Simulation summary

Task: estimate the r²SCAN result for ordered AlP0.5As0.5 in F-43m (remark: doubtful: it includes the strain energy of another functional's geometry).
Answer: E − E(P-4m2 ordering) 1.551 meV per atom

Task: estimate the GGA-PBEsol result for ordered GaP0.5As0.5 in Ima2.
Answer: E − E(P-4m2 ordering) 0.826 meV per atom

Task: estimate the PW91 result for ordered MgS0.5Se0.5 in R3m.
Answer: E − E(P-4m2 ordering) 2.313 meV per atom

Q: What does GGA-PBEsol give for ordered In0.5Ga0.5Sb in F-43m?
A: The E − E(P-4m2 ordering) is 5.755 meV per atom.

Q: What does SevenNet-l3i5 (machine-learned potential) give for Hg4S3Te in I-42m (I-42m order)?
A: The E − E(P-4m2 ordering) is 2.408 meV per atom.

Q: What does GGA-PBE give for Hf3ZrO8 in I-42m?
A: The E − E(P-4m2 ordering) is -0.205 meV per atom.

Task: estimate the PET-OMat-S (machine-learned potential) result for ordered Al0.5Ga0.5As in F-43m.
Answer: E − E(P-4m2 ordering) -0.588 meV per atom

Task: estimate the r²SCAN result for GaBP2 in I212121 (remark: doubtful: it includes the strain energy of another functional's geometry).
Answer: E − E(P-4m2 ordering) -47.03 meV per atom

Task: estimate the GGA-PBE result for RbYCdN2 in Pm (remark: doubtful: it includes the strain energy of another functional's geometry).
Answer: E − E(P-4m2 ordering) 60.55 meV per atom

Task: estimate the HSE06 result for TiSi3O8 in P-4m2 (Pmm2 order).
Answer: E − E(P-4m2 ordering) 0.000 meV per atom

Q: What does GGA-PBEsol give for ordered Hf0.25Zr0.75O2 in C2/c?
A: The E − E(P-4m2 ordering) is -0.169 meV per atom.

Q: What does r²SCAN give for PbSiGe2 in F-43m (remark: doubtful: it includes the strain energy of another functional's geometry)?
A: The E − E(P-4m2 ordering) is 23.13 meV per atom.